DFT results

ScVPSb (P63mc), at 20 GPa | SCAN (remark: doubtful) | mean density of states in a window of roughly ±0.2 eV centred on EF 0.218 states/eV per atom